DFT results

reactant complex of the gas-phase oxidative addition Ir(MeCp) + NH3 → IrH(MeCp)(NH2), spin triplet; r2SCAN-D4//ωB97X-D3(BJ) (remark: not checked against measurements; strong spin-orbit coupling is left out); enthalpy minus the summed enthalpies of the isolated reactants, all at 298 K: -155.8 kJ mol⁻¹
α-cristobalite SiO₂(101) with 4.9 single Si-OH groups per nm², etch step (*NH)3SiF + HCl(g) → (*NH)2SiClF + *NH2 (HCl breaking the Si-N back bond; NH in place of three of the site's O neighbours), lateral cell area of 1.63 nm²; ωB97M-V//r2SCAN+rVV10 with a CCSD(T) cluster correction (remark: not checked against measurements); binding energy of the reactant on the surface before reaction (negative if bound): -0.44 eV; ΔE_rxn (separated reactants → product): 0.26 eV